{"compound": "a-In–Ga–Zn–O with cation ratio In:Ga:Zn = 3:1:1", "system": "O atom (bonded to 2 In and 1 Zn; 2.99 Å from the defect) at an O vacancy holding two H (charge +2; as one H on metal and a hydroxyl; the missing O was bonded to 3 In and 1 Zn; nearest metals In at 2.1 Å, In at 2.2 Å, Zn at 2.7 Å, In at 2.7 Å and Zn at 2.9 Å)", "method": "HSE06 on r2SCAN geometries", "remark": "such values missed their lab check; a learned potential made the glass", "quadrupole coupling C_Q of ¹⁷O [MHz]": 4.42}
{"compound": "ferroelectric orthorhombic hafnium oxide", "system": "Ti-vacancy pair (TiHf–VO), charge -2, spin 1, on the O site with 4 Hf at a mean 2.18 Å, about C1 symmetry, nucleus: O with 2 Hf at 2.04 Å and 1 Ti at 2.19 Å, 2.19 Å from the atom with the most spin", "method": "HSE", "remark": "the electron may be partly the host's own", "isotropic ¹⁷O hyperfine coupling a [MHz]": 2.63, "axial ¹⁷O hyperfine coupling b (A∥ = a + 2b) [MHz]": 0.35, "net spin on the atom (in its Voronoi cell) [electrons]": 0.028, "net s spin on the atom (in its PAW sphere) [electrons]": -0.001, "net p spin on the atom (in its PAW sphere) [electrons]": -0.002}
{"compound": "molybdenum monocarbide", "space_group": "P6̄m2, #187", "system": "W interstitial migration", "method": "optB86b-vdW on r2SCAN geometries", "remark": "not checked against measurements", "migration barrier (in all three dimensions) [eV]": 3.67, "solution energy at the highest saddle (against bulk W) [eV]": 12.47, "energy of the true interstitial above the lowest form, where it takes a host atom's site [eV]": 0.65, "migration barrier as a true interstitial, never resting on a host atom's site [eV]": 3.02}
{"compound": "indium gallium zinc oxide", "space_group": "R3m, #160", "system": "interstitial H atom (Hᵢ), ordered model, charge +1, no free-carrier scattering, 1e20 defects/cm³", "method": "HSE06 (partly with r2SCAN force constants) + T-matrix and Boltzmann transport", "remark": "the same calculation in r2SCAN missed its lab check on dopants that give free carriers; the defect's scattering is probably a little low; the real, disordered material conducts heat much less well; rough, as an atom is too loosely held to be harmonic", "lattice thermal conductivity at 300 K (along c) [W/(m K)]": 14.0}
{"compound": "hydroxylated (0001) surface of α-Al₂O₃ at a bridging OH coverage of 15.3 nm⁻²", "system": "band of the O-H stretch of weakly hydrogen-bonded OH bonded to two Al (one mode per cell) at the reacting site after the step O-MoCl4* + H2O → O-MoCl3(OH)* + HCl (earlier: MoCl5 binds at O-H and loses Cl as HCl), 1.4 nm² cell", "method": "r2SCAN+rVV10", "remark": "such values missed their lab check in r2SCAN+rVV10; the product may have lower forms; rough for a hydrogen-bonded group", "anharmonic wavenumber (Morse estimate) [cm-1]": 3601}
{"compound": "amorphous In-Zn-O with In:Zn = 5:1", "system": "In atom (neighbours O at 2.04, 2.11, 2.15, 2.19 and 2.55 Å; nearest metal In at 3.21 Å; 2.26 Å from the defect) at an O vacancy with one H 2.6 Å away (charge 0; as H on metal; the missing O was bonded to 3 In; the metals nearest to the vacant site are In at 2.0 Å, In at 2.1 Å, In at 2.3 Å, Zn at 3.3 Å and Zn at 3.3 Å)", "method": "HSE06 on r2SCAN geometries", "remark": "a learned potential made the glass; it may ionize in a larger cell; this form is never the stable one in HSE06", "net s spin on the atom (in its PAW sphere) [electrons]": 0.015, "net p spin on the atom (in its PAW sphere) [electrons]": 0.005, "net d spin on the atom (in its PAW sphere) [electrons]": 0.004}
{"compound": "amorphous SiO₂ with a surface OH density of 4.1 nm⁻²", "system": "C atom (in C6H16N2Zr; bonded to 3 H and C; one of 2 alike) of the adsorbed product of the step O-H* + O-Zr(NEtMe)3* → (O)2Zr(NEtMe)2* + HNEtMe (earlier: Zr(NEtMe)4 binds at O-H and loses NEtMe as HNEtMe), coverage 0.69 per nm²", "method": "r2SCAN ΔSCF on r2SCAN+rVV10 geometries", "remark": "its lab check passed, but had no case like this; one small patch, and a learned potential made the glass; the surface is metastable, as it has a lower form; the product may have lower forms", "core-level C 1s binding energy (from the vacuum level of the adsorbate-free surface, calibrated to one measured line) [eV]": 290.04}
{"compound": "the gas-phase abstraction Si(OCH3)4 + F → Si(OCH2)(OCH3)3 + HF", "method": "ωB97X-D3(BJ)", "F-H distance (new bond in the second product) [Å]": 0.93, "F-H Mayer bond order (new bond in the second product)": 0.97, "Hirshfeld charge on the F in the second product [e]": -0.22}